- BaCo2Ga5 [Immm]: N12 electronic density of states near the Fermi level (within about 0.2 eV) 0.564 states/eV per atom
- ScFeIrRh [F-43m]: DFT-PBEsol lowest zone-center optical phonon frequency (negative if imaginary) 153.3 cm⁻¹
- TaNiSi (10-10) [P-62m], 15.9 Å slab: BEEF-vdW electronic density of states near the Fermi level (within about 0.2 eV) 0.771 states/eV per atom
- TaV4S8 [C2/m]: PET-OMat-S (machine-learned potential) (remark: doubtful: it relaxed to a cell whose proportions differ from the given one's by over 8%) formation energy from the elements -0.95 eV/atom
- 1T-platinum diselenide [P-3m1]: rev-vdW-DF2 formation energy from the elements -0.38 eV/atom
- Ca2BeN2 (100) [I4/mmm], 7.0 Å slab: r²SCAN+rVV10 (remark: doubtful: it includes the strain energy of another functional's geometry) specific surface energy 1.66 J/m2
- Sc2InN3 (010) [Pmmn], 4.5 Å slab: DFT-r2SCAN specific surface energy 1.16 J/m2
- Pd3S [Cmcm], Br_S, 1 out of 8: DFT-PBEsol electronic density of states near the Fermi level (within about 0.4 eV) 0.541 states/eV per atom
- Sc4Au2AgGa (11-20) [R-3m], 4.7 Å slab: DFT-r2SCAN electron work function 3.78 eV
- MgZn6O7 [Cm], neutral Va_Zn (site 4 of 6), cell size N_atoms = 28: BEEF-vdW calculated largest energy gap near the Fermi level 1.323 eV, calculated HOMO-LUMO energy gap ΔEHL 0.000 eV
- Ag6InSb [P-6m2], Cu substituting for Ag (site 1 of 2), 1 in 18: DFT-PBEsol electronic density of states near the Fermi level (within about 0.4 eV) 0.293 states/eV per atom
- In7GaP6As2 [Pm], neutral As-on-P antisite (site 1 of 6), 32-atom cell, from the pure elements: DFT-r2SCAN E_f 0.05 eV
- RhNi3Si2 (010) [Pmc21], 13.8 Å slab: DFT (LDA) electron work function 4.82 eV
- Ga2SiTe [I-42d]: DFT-PBEsol second-order elastic constant C33 88.88 GPa, second-order elastic constant C44 39.49 GPa, Poisson's ratio (Voigt–Reuss–Hill average) 0.266, longitudinal wave velocity of the polycrystalline aggregate 4.561 km s⁻¹, S-wave velocity of the polycrystalline material 2.575 km s⁻¹, elastic Debye temperature θD 288.5 K
- PdSn [P63/mmc]: DFT-HSE06 electronic density of states near the Fermi level (within about 0.2 eV) 0.394 states/eV per atom, mean Fermi velocity ⟨vF⟩ 9.748 10⁵ m/s
- In5Al2P4Sb3 [Cm], neutral Va_Sb (next to 4 In), 42-atom cell, μi = μi(pure element): DFT-PBEsol E_f 1.27 eV